## monoclinic HfO₂, substitutional Ti on the Hf site neighboring substitutional C on the O site (Ti_Hf–C_O), charge +1, spin 1/2, on the O site with 3 Hf at a mean 2.08 Å, about C1 symmetry, nucleus: Hf with 6 O at 2.03 to 2.24 Å and 1 C at 2.68 Å, 2.68 Å from the atom with the most spin
hybrid DFT (HSE06) results
remark: hardly checked against measurements for such a metal; this charge is never the stable one; the isotropic part lacks core polarization
¹⁷⁷Hf A-tensor eigenvalue of smallest magnitude: 8.98 MHz
intermediate-magnitude principal value of the ¹⁷⁷Hf hyperfine tensor: 9.13 MHz
largest-magnitude principal value of the ¹⁷⁷Hf hyperfine tensor: 14.2 MHz